DFT results

According to r2SCAN, the (010) surface of W4Mo (Fmmm) (9.0 Å film) has a work function of 4.8 eV.
At the r2SCAN level, the (001) facet of tetragonal scheelite BiVO4 (No. 88) (8.7 Å film) shows a surface energy of 0.5 J/m².
According to PBEsol, the (11-20) surface of TiO (P-6m2) (7.0 Å film) has a mean distance to the nearest neighbour of 2.057 Å, a distance between the film's outermost nuclei of 5.376 Å and a shortest distance between two atoms of 1.982 Å.
According to PW91, the (100) facet of orthorhombic PdNiGe2 (No. 31) (3.6 Å film) has a density of states within about 0.2 eV of the Fermi level of 0.586 states/eV per atom.
According to PBEsol, the neutral fluorine self-interstitial in cubic AlF3 (No. 221) (32-atom cell, F-rich) has a formation energy of 1.6 eV.
At the LDA level, the (010) facet of monoclinic Mg2CdHg2S2Te3 (No. 8) (4.4 Å film) shows a computed band gap of 2.0 eV.
According to LDA, the (0001) facet of hexagonal PbTi3 (No. 194) (9.4 Å film) has a computed band gap of 0.0 eV.
At the r2SCAN level, a phosphorus-on-silicon substitution (site 1 of 7) in monoclinic ordered Ge0.125Si0.875 (No. 6) (1 in 28) shows a lattice constant a of 6.341 Å, a lattice constant b of 3.839 Å, a lattice constant c of 6.686 Å, a mean distance from the doped site to its 4 nearest neighbours of 2.362 Å and a change in volume per atom of -0.430 %.
According to LDA, tetragonal LaLuN2 (No. 123) has a volume of 15 Å³ per atom.
According to PBE, half-Heusler ZrCoBi has a computed widest gap near the Fermi level of 1.001 eV and a computed gap between filled and empty levels of 1.001 eV.
According to rVV10, a two-dimensional crystal of monoclinic W2Mo3S3Se7 (No. 8) (1 layer) has a cleavage energy of 0.5 J/m².
Experiment gives Ti (P63/mmc) a mean surface energy of 1.7 J/m². At the EAM (force field) level, the (0001) facet of alpha-Ti (No. 194) (11.5 Å film) shows a surface energy of 1.3 J/m².
When Au (Fm-3m) is measured, the longitudinal speed of sound is 3.24 km/s (approximate), the transverse speed of sound is 1.2 km/s (approximate) and the Debye temperature is 170 K (approximate). According to EAM (force field), Au has a longitudinal speed of sound in a polycrystal of 3.253 km/s, a transverse speed of sound in a polycrystal of 1.196 km/s and an elastic Debye temperature of 157.2 K.
According to PET-OMAD-S (machine-learned potential), LiLaSnP2 (Pmmm) has a formation energy of -0.7 eV per atom.
At the LDA level, a bromine-on-sulfur substitution (site 1 of 4) in trigonal ordered Ta0.5Nb0.5S2 (No. 164) (4.17% Br) shows a density of states within about 0.4 eV of the Fermi level of 0.487 states/eV per atom.
According to r2SCAN, the (110) surface of Mo5As4 (I4/m) (6.8 Å film) (remark: doubtful: it includes the strain energy of another functional's geometry) has a surface energy of 1.2 J/m².
At the r2SCAN+rVV10 level, trigonal WMoSe3Te (No. 156) shows a lattice constant a of 3.366 Å and a lattice constant c of 13.39 Å.
At the PET-MAD-S 1.6 (machine-learned potential) level, a bismuth-on-sulfur substitution (next to 1 Nb and 2 W) in a sheet of NbW2S6 (1 in 30) shows a substitution energy of 2.2 eV.
At the rev-vdW-DF2 level, the (001) facet of orthorhombic IrSn4 (No. 68) (9.5 Å film) (remark: doubtful: it includes the strain energy of another functional's geometry) shows a surface energy of 1.0 J/m².
At the PBEsol level, a neutral vanadium-site vacancy in C15 ZrV2 (24-atom cell, Zr-rich) shows a formation energy of 2.1 eV.
At the PBE level, the (11-20) surface of InBP2 (R3m) (7.3 Å film) (remark: doubtful: it includes the strain energy of another functional's geometry) shows a surface energy of 0.1 J/m².
According to PET-MAD-S 1.6 (machine-learned potential), rhombohedral CdHgZr2S6 (No. 155) has a shear modulus (Hill average) of 32.66 GPa, a Young's modulus (Hill average) of 87.30 GPa, a highest zone-centre vibration of the computed cell of 405.5 cm⁻¹, a Poisson's ratio (Hill average) of 0.336, a longitudinal speed of sound in a polycrystal of 5.115 km/s and a transverse speed of sound in a polycrystal of 2.540 km/s.
At the MACE-MPA-0 (machine-learned potential) level, P substituting for Se in WSeTe (P-6m2) (1 in 8) (remark: doubtful: it includes the strain energy of another functional's geometry) shows a substitution energy of 1.0 eV.
According to PBEsol, a gallium-on-silicon substitution (next to 1 Co, 3 Ni, 3 Si and 3 W) in rhombohedral WCo2Ni2Si7 (No. 160) (14.3% Ga) has a lattice constant a of 3.827 Å, a lattice constant c of 37.54 Å, a mean distance from the doped site to its 10 nearest neighbours of 2.607 Å and a change in volume per atom of 0.951 %.
At the RPBE level, Si substituting for Sc in a sheet of ScTeCl (under +1% of biaxial strain in its plane, 25% Si) (remark: doubtful: the moment doesn't fit the electron count, so bands are partly filled on this k-mesh) shows a net spin moment of the cell of 0.875 μB and a largest spin moment on one atom of 0.200 μB.
According to PBE, a neutral aluminum-site vacancy (site 3 of 6) in monoclinic InAl6P7 (No. 8) (42-atom cell) (remark: doubtful) has a net spin moment of the cell of 0.991 μB.
According to BLYP, the (010) facet of orthorhombic ordered Hf0.5Zr0.5O2 (No. 59) (7.1 Å film) has an electron affinity of 2.0 eV.
At the HSE06@PBE level, the (001) facet of cristobalite-type GeO2 (No. 92) (12.6 Å film) shows an ionization potential of 9.4 eV.
At the PBEsol level, the (001) facet of monoclinic Ni3Al4 (No. 12) (9.0 Å film) shows a work function of 4.5 eV.
According to PBE0@PBE, a gallium-on-lead substitution in scotlandite (PbSO3) (1 in 6) (remark: doubtful) has a computed widest gap near the Fermi level of 2.485 eV.
At the r2SCAN level, the (11-20) facet of wurtzite Si0.5Ge0.5 (7.9 Å film, hydrogen-capped) shows an ionization potential of 4.9 eV.
At the PBE level, a film with its surfaces parallel to the (010) planes of SiCO4 (about 8 Å thick (on the ordered crystal's own axes)) shows an ionization potential of 8.5 eV.